DFT results

Q: What does r2SCAN+rVV10 give for triclinic C16H24B2P2 in P-1?
A: The P 3p orbital occupancy per atom is 2.7 and the centre of gravity of the occupied P 3p states with respect to the top of the valence band is -4.33 eV.

Q: What does r2SCAN+rVV10 give for monoclinic La4AuSeS2 in P2/m?
A: The La 5d orbital occupancy per atom is 2.2, the lanthanum 5d band centre (filled states only, Fermi level at zero) is -2.78 eV, the La 4f orbital occupancy per atom is 0.2, the lanthanum 4f band centre (filled states only, Fermi level at zero) is -2.72 eV, the Au 5d orbital occupancy per atom is 9.5 and the gold 5d band centre (filled states only, Fermi level at zero) is -5.18 eV.

Q: What does r2SCAN+U give for triclinic Tl2SrPu3O12 in P-1?
A: The Pu 5f orbital occupancy per atom is 4.7, the centre of gravity of the occupied Pu 5f states with respect to the top of the valence band is -2.05 eV, the O 2p orbital occupancy per atom is 4.5 and the centre of gravity of the occupied O 2p states with respect to the top of the valence band is -2.45 eV.

Task: estimate the r2SCAN+rVV10 result for GaAlBi2 in I-42d.
Answer: Ga 4s orbital occupancy per atom 1.2, gallium 4s band centre (filled states only, Fermi level at zero) -6.60 eV, Ga 4p orbital occupancy per atom 1.9, Al 3p orbital occupancy per atom 1.9, Bi 6s orbital occupancy per atom 1.6 and bismuth 6s band centre (filled states only, Fermi level at zero) -11.35 eV

Q: What does r2SCAN give for tetragonal CaZn6Si2 in P4/mmm?
A: The Zn 3d orbital occupancy per atom is 10, the zinc 3d band centre (filled states only, Fermi level at zero) is -8.16 eV, the Si 3p orbital occupancy per atom is 3.9 and the silicon 3p band centre (filled states only, Fermi level at zero) is -3.81 eV.

Q: What does r2SCAN give for La4Ce3YN8 in R-3m?
A: The La 5d orbital occupancy per atom is 1.5, the lanthanum 5d band centre (filled states only, Fermi level at zero) is -2.52 eV, the La 4f orbital occupancy per atom is 0.2, the lanthanum 4f band centre (filled states only, Fermi level at zero) is -2.29 eV, the Ce 5d orbital occupancy per atom is 1.6 and the cerium 5d band centre (filled states only, Fermi level at zero) is -2.74 eV.

Task: estimate the r2SCAN result for orthorhombic KHSi2O5 in Pnma.
Answer: O 2p orbital occupancy per atom 5.2 and centre of gravity of the occupied O 2p states with respect to the top of the valence band -2.45 eV

Q: What does r2SCAN+rVV10 give for CuTa4S8 in P-1?
A: The Cu 3d orbital occupancy per atom is 9.6, the copper 3d band centre (filled states only, Fermi level at zero) is -2.50 eV, the Ta 5d orbital occupancy per atom is 3.9, the S 3p orbital occupancy per atom is 4.5 and the sulfur 3p band centre (filled states only, Fermi level at zero) is -3.70 eV.